First-principles data

- Cr3NiO6 (Pc, no. 7): r2SCAN+U ΔEf -2.03 eV per atom
- P4O6 (tetraphosphorus hexaoxide) (I-4, no. 82): r2SCAN+rVV10 ΔEf -1.61 eV per atom [observed: P4O6 (P21/m): formation enthalpy = -1640 kJ/mol (298 K, relative to white phosphorus)]
- Sn3CrP4 (P21, no. 4): r2SCAN+rVV10 ΔEf -0.14 eV per atom
- RuCoF6 (P-1, no. 2): r2SCAN+U+rVV10 ΔEf -2.12 eV per atom